DFT results

- F₈O₂SbTc (space group P2₁/c, no. 14), (101̄) face, top layer 2 F, then F, from the bulk band edges: hybrid DFT (HSE06) ionization energy 11.52 eV
- AlO₈TiW₂ (space group P1̄, no. 2), (100) face, top layer 4 O, then AlTiW₂, from the bulk band edges: r2SCAN+U ionization energy 5.53 eV
- RbYS2 (space group R-3m), (0001) surface, ending in half a plane of Rb over S, from the bulk band edges: hybrid DFT (HSE06) ionization energy 2.23 eV
- benitoite-type BaO₉Si₄, (112̄2) face, top layer O, then 2 O, SiO, O, O and Si, from the bulk band edges: DFT (r2SCAN) ionization energy 7.66 eV
- β-MoSi2 (space group P6222), (10-10) surface, ending in Mo over 2 Si, from the bulk band edges: DFT (r2SCAN) ionization energy 3.49 eV
- potassium telluride (space group Fm3̄m, no. 225), (110) face, top layer K₂Te, then K₂Te, from the bulk band edges: r2SCAN+rVV10 ionization energy 4.45 eV
- stannite Cu2CdSnS4 (space group I-42m), (110) surface, ending in CdSnS2 over Cu2S2, from the bulk band edges: DFT (r2SCAN) ionization energy 5.21 eV
- Ba₄O₈PdTa (space group Cmmm, no. 65), (010) face, top layer 2 O, then 2 Ba, from the bulk band edges: DFT (r2SCAN) ionization energy 2.55 eV